{"formula": "Sr3Mg2Zn intermetallic", "sg": "P4/mmm, no. 123", "xc": "DFT-r2SCAN", "CIE L*": 82, "a*": -3, "color parameter b*": 1, "C*_ab": 3}
{"formula": "AuSc4C2As", "sg": "P-6m2, no. 187", "xc": "DFT-r2SCAN", "CIE L*": 78, "a*": -4, "color parameter b*": -1, "C*_ab": 4}
{"formula": "LaMgPtAl intermetallic", "sg": "Cmc21, no. 36", "xc": "DFT-r2SCAN", "CIE L*": 79, "a*": -1, "color parameter b*": 0.00, "C*_ab": 1}
{"formula": "Sr2MgPt3Ge4 (strontium magnesium platinum germanide)", "sg": "P-4m2, no. 115", "xc": "DFT-r2SCAN", "CIE L*": 78, "a*": 0.00, "color parameter b*": 14, "C*_ab": 14}
{"formula": "Ho2PdGe6", "sg": "Amm2", "xc": "DFT-r2SCAN", "CIE L*": 82, "a*": 0.00, "color parameter b*": 3, "C*_ab": 3}
{"formula": "Y5Sn2Si2 (yttrium tin silicide)", "sg": "Cmce, no. 64", "xc": "DFT-r2SCAN", "CIE L*": 71, "a*": 1, "color parameter b*": 4, "C*_ab": 4}
{"formula": "La2IrZn3 intermetallic", "sg": "Cm, no. 8", "xc": "DFT-r2SCAN", "CIE L*": 78, "a*": 4, "color parameter b*": 0.00, "C*_ab": 4}
{"formula": "Nb4MoSb4 (niobium molybdenum antimonide)", "sg": "I4/m, no. 87", "xc": "DFT-r2SCAN", "CIE L*": 75, "a*": 2, "color parameter b*": 1, "C*_ab": 2}
{"formula": "ordered BaTa0.5Nb0.5O3", "sg": "Fm-3m, no. 225", "xc": "DFT-r2SCAN", "CIE L*": 40, "a*": 42, "color parameter b*": 22, "C*_ab": 48}
{"formula": "MgAuGa5", "sg": "P4/mmm", "xc": "DFT-r2SCAN", "CIE L*": 90, "a*": 1, "color parameter b*": -3, "C*_ab": 3}
{"formula": "MgMnRu2 intermetallic", "sg": "P4/mmm, no. 123", "xc": "DFT-r2SCAN", "CIE L*": 83, "a*": -2, "color parameter b*": 2, "C*_ab": 3}
{"formula": "Ba2Pd6PtSb (barium palladium platinum antimonide)", "sg": "C2/m, no. 12", "xc": "DFT-r2SCAN", "CIE L*": 77, "a*": 0.00, "color parameter b*": 0.00, "C*_ab": 0.00}
{"formula": "Sr2Pt4Zn3Ga intermetallic", "sg": "P-4m2, no. 115", "xc": "DFT-r2SCAN", "CIE L*": 83, "a*": -2, "color parameter b*": 9, "C*_ab": 9}
{"formula": "Sc3Mg3IrGe2 (scandium magnesium iridium germanide)", "sg": "P-62m, no. 189", "xc": "DFT-r2SCAN", "CIE L*": 72, "a*": 1, "color parameter b*": -9, "C*_ab": 9}
{"formula": "PdInBi3 intermetallic", "sg": "C2/m, no. 12", "xc": "r²SCAN+rVV10", "CIE L*": 86, "a*": 0.00, "color parameter b*": 1, "C*_ab": 1}
{"formula": "Sr4Pt3Au", "sg": "Pmm2", "xc": "DFT-r2SCAN", "CIE L*": 71, "a*": 0.00, "color parameter b*": -3, "C*_ab": 3}
{"formula": "LaTa4Ge2 (lanthanum tantalum germanide)", "sg": "Cmmm, no. 65", "xc": "DFT-r2SCAN", "CIE L*": 76, "a*": 0.00, "color parameter b*": 3, "C*_ab": 3}
{"formula": "Heusler AlZrPd2", "xc": "DFT-r2SCAN", "CIE L*": 69, "a*": -4, "color parameter b*": 5, "C*_ab": 6}
{"formula": "TiNbMnFe", "sg": "P4mm", "xc": "DFT-r2SCAN", "CIE L*": 82, "a*": -1, "color parameter b*": 1, "C*_ab": 1}
{"formula": "Mg3PdGa3 intermetallic", "sg": "C2/m, no. 12", "xc": "DFT-r2SCAN", "CIE L*": 86, "a*": 1, "color parameter b*": -2, "C*_ab": 2}
{"formula": "Sc4RhZn3 intermetallic", "sg": "Pmmm, no. 47", "xc": "DFT-r2SCAN", "CIE L*": 74, "a*": 3, "color parameter b*": 4, "C*_ab": 5}
{"formula": "SnBi intermetallic", "sg": "Imm2, no. 44", "xc": "r²SCAN+rVV10", "CIE L*": 94, "a*": -1, "color parameter b*": 2, "C*_ab": 2}
{"formula": "ordered IrGa0.5Al0.5", "sg": "P4/mmm, no. 123", "xc": "DFT-r2SCAN", "CIE L*": 72, "a*": 2, "color parameter b*": 3, "C*_ab": 4}
{"formula": "Sc3AsTe2", "sg": "C2/m, no. 12", "xc": "DFT-r2SCAN", "CIE L*": 60, "a*": -1, "color parameter b*": -3, "C*_ab": 3}